According to PBEsol, Al2Bi3In2P in Pmm2 ((010) in-plane biaxial strain of +1.2%) has an average volume per atom of 32 A^3/atom.